Simulation summary

formula & symmetry & case & lab value & functional & remark & result \\
\hline
BaIrAgIn2 & I4mm & Pd substituting for Ag, 1 in 5 & - & TPSS & - & density of states within about 0.4 eV of the Fermi level 0.595 states/eV per atom \\
ZrMoN₂ & No. 187 & - & - & DFT (PBEsol) & - & density of states within about 0.4 eV of the Fermi level 0.411 states/eV per atom \\
Hf3TiC2N2 & R3m & neutral N-on-C antisite (next to 3 Hf and 3 Ti), 32-atom cell & - & r2SCAN meta-GGA & - & density of states within about 0.4 eV of the Fermi level 0.265 states/eV per atom \\
NbWCN & No. 25 & - & - & DFT (PBE) & - & density of states within about 0.4 eV of the Fermi level 0.126 states/eV per atom \\
PbSiGe₂ & No. 115 & - & - & r2SCAN meta-GGA & - & density of states within about 0.4 eV of the Fermi level 0.071 states/eV per atom \\
WMo₂ReS₈ & No. 25 & neutral molybdenum vacancy (site 1 of 2), 24 atoms per supercell & - & PBE+D3(BJ) & doubtful & density of states within about 0.4 eV of the Fermi level 0.560 states/eV per atom \\
CoAuSi2 & Pmn21 & - & - & WC & doubtful: the average over energy may be far from the value at the Fermi level itself, and can even change the other way & density of states within about 0.4 eV of the Fermi level 0.357 states/eV per atom \\
PdNi₃Si₄ & No. 6 & - & - & r2SCAN meta-GGA & - & density of states within about 0.4 eV of the Fermi level 0.275 states/eV per atom \\
Si₈CGe₇ & No. 38 & arsenic replacing germanium (site 2 of 4), 14.3% As substitution & - & DFT (PBEsol) & - & density of states within about 0.4 eV of the Fermi level 0.142 states/eV per atom \\
NiRu & No. 123 & - & - & r2SCAN meta-GGA & - & density of states within about 0.4 eV of the Fermi level 1.250 states/eV per atom \\
CoNi₃Si₈ & No. 221 & - & - & rSCAN & - & density of states within about 0.4 eV of the Fermi level 0.180 states/eV per atom \\
PdS₂ & No. 61 & gold replacing palladium, 25% Au substitution & - & r2SCAN meta-GGA & - & density of states within about 0.4 eV of the Fermi level 0.354 states/eV per atom \\
TiMoS₂Se₂ & No. 156 & neutral fluorine interstitial defect, 24 atoms per supercell & - & DFT-LDA & - & density of states within about 0.4 eV of the Fermi level 0.230 states/eV per atom \\
CoRuCu₂Al₈ & No. 139 & - & - & DFT (PBEsol) & - & density of states within about 0.4 eV of the Fermi level 0.423 states/eV per atom \\
hcp Ag & P63/mmc & neutral O interstitial, 36-atom cell & - & DFT (PBE) & doubtful & density of states within about 0.4 eV of the Fermi level 0.288 states/eV per atom \\
HfPtSi2 & Pmc21 & under -1.2% of biaxial strain in the (010) plane (on the ordered crystal's own axes) & - & DFT (PBE) & doubtful: the average over energy may be far from the value at the Fermi level itself, and can even change the other way & density of states within about 0.4 eV of the Fermi level 0.456 states/eV per atom \\
güggenite (MgCu₂O₃) & - & - & ordered moment = 0.32 μB (for Cu) & DFT (PBEsol) & - & density of states within about 0.4 eV of the Fermi level 0.367 states/eV per atom; spin polarisation near the Fermi level 1.02 %; largest spin moment on one atom 0.018 μB \\
InAl3C3 & P-6m2 & N substituting for C (5-fold site), 4.76% N & - & optB88-vdW & - & density of states within about 0.4 eV of the Fermi level 0.224 states/eV per atom \\
TaNbC₂ & No. 166 & neutral hydrogen interstitial defect, 28 atoms per supercell & - & r²SCAN+SOC & - & density of states within about 0.4 eV of the Fermi level 0.297 states/eV per atom \\
W3MoGeSi7 & Pm & - & - & r2SCAN meta-GGA & - & density of states within about 0.4 eV of the Fermi level 0.110 states/eV per atom \\
body-centered cubic Sr & - & - & - & WC & - & density of states within about 0.4 eV of the Fermi level 1.339 states/eV per atom \\
Hf₂Ti₃N₅ & No. 166 & - & - & DFT (PBE) & - & density of states within about 0.4 eV of the Fermi level 0.391 states/eV per atom \\
TiSe2 & - & sheet & - & GFN1-xTB (tight binding) & - & density of states within about 0.4 eV of the Fermi level 0.923 states/eV per atom \\
orthorhombic ZrRuP & - & - & - & TPSS & - & density of states within about 0.4 eV of the Fermi level 0.545 states/eV per atom \\